Computed values

With the study of a defect (r2SCAN, against HSE06's band edges), we obtain for interstitial Cl in Cu2In2SeS3 [C2] a defect formation enthalpy at mid-gap EF under the growth conditions most favourable to the defect of 2.65 eV and a ΔEf of the interstitial (EF at mid-gap, μ of the pure element) of 1.33 eV.
With DFT (r2SCAN), we obtain for Zr4CN [C2/m, #12] (remark: the magnetic order is undecided) a net magnetization of 0.21 μB per atom.
Calculations on the (0 1 0) ordered AgTe0.5S1.5 surface [Cc, #9] with r2SCAN+rVV10 yield a surface energy per unit area of 0.46 J m⁻².
Calculations on Ba3Ti2O7 [Fmm2] with an optimally tuned hybrid (PBE-based) yield a tuned short-range Fock exchange fraction α of 21.0 % and a mean-square spread of the Wannier orbital chosen for optimal tuning of 1.63 Å².
With DFT (r2SCAN), we obtain for Ca2GdO3 [P-3m1, #164] a maximum local magnetic moment of 6.96 μ_B, a saturation magnetic polarisation Js of 0.00 T, an absolute value of the spin polarization at EF of 0.00 % and an energy by which FM order is favored over the best competing order of -34 meV per magnetic atom.
Calculations on bcc SF6 with hybrid DFT (HSE06) yield a computed direct band gap of 8.58 eV.
With r2SCAN+rVV10, we obtain for breyite (CaSiO3) [P-1, #2] a splitting between the lowest and next conduction bands at the conduction band minimum of 1.28 eV, a minimum VB1–VB2 splitting over states near the VBM of 0.08 eV, a minimum eigenvalue of the hole effective-mass tensor of 1.08 mₑ, a magnitude of the exchange splitting of the valence band edge of 0.00 eV and an energy separation between the highest and second-highest valence bands at the VBM k-point of 0.32 eV.
Calculations on BiSb3Te6 [R3m, #160] with r2SCAN+D4 yield a ρ of 6.60 g cm⁻³ and a decomposition energy ΔEd (compound minus competing phases) of -2 meV/atom.
With DFT (r2SCAN), we obtain for Cu4ZrTe4 [I-42m] a computed band-gap energy of 1.37 eV.
With DFT-PBEsol, we obtain for La2Pd6P3 [P-62m, #189] an enthalpy of formation of -0.97 eV per atom.
With r2SCAN+rVV10, we obtain for the (11-1) surface of In2S5 [C2/m] (remark: perhaps lowered by a distortion) a surface energy per unit area of 0.22 J m⁻².
With DFT (r2SCAN), we obtain for the (10-12) TiCuSn surface [P63mc, #186] a r2SCAN-calculated chlorine adsorption energy ΔE_Cl of -2.349 eV.
With r2SCAN+rVV10, we obtain for NaTlTe [Pnma, #62] a bulk modulus of 24 GPa.
With DFT (r2SCAN), we obtain for Li2MgSnS4 [Pmn21, #31] a self-trapped hole level depth of 1.09 eV and a hole self-trapping energy of 0.279 eV.
Calculations on the (100) surface of PtSnSe [P213] with DFT (r2SCAN) yield a surface energy per unit area of 0.89 J m⁻².
With DFT (r2SCAN), we obtain for La3Rh7Pd2 [R-3m, #166] a ρ of 10.24 g cm⁻³, a decomposition energy ΔEd (compound minus competing phases) of 13 meV/atom, a cohesive energy per atom of 5.44 eV per atom and a total DOS at the Fermi energy of 0.78 per eV per atom.
With HSE06, as a correction to r2SCAN, we obtain for the (11-20) Sr6La2Al5Ta3O24 surface [R-3m, #166] an E_vac − EC (HSE06) of 2.19 eV and a HSE06 ionisation potential (IP) for the lowest-energy facet of 7.30 eV.
With DFT (r2SCAN), we obtain for PtAsBr [P42/mmc, #131] a ρ of 7.72 g cm⁻³, a decomposition energy ΔEd (compound minus competing phases) of 2 meV/atom, a cohesive energy per atom of 3.74 eV per atom and a total DOS at the Fermi energy of 0.18 per eV per atom.
With DFT (r2SCAN), we obtain for the (1 0 1) LaCuSb2 surface [P4/nmm, #129] an electron work function of 4.30 eV.
Calculations on Mg31VO32 [Pm-3m, #221] with r2SCAN0 yield an enthalpy of formation of -3.01 eV per atom.
Calculations on the (11-20) ZnInAsSe surface [R3m, #160] with RPBE yield a RPBE ΔE_ads(*H) of 0.58 eV.
With DFT (r2SCAN), we obtain for Y5NiS4 [I4/m] a net magnetization of 0.00 μB per atom.
With DFT (r2SCAN), we obtain for Ti3Te4 [C2/m] an enthalpy of formation of -0.87 eV per atom.
Calculations on MgSc2O4 [Fd-3m, #227] with DFT (r2SCAN) yield a bulk modulus of 156 GPa.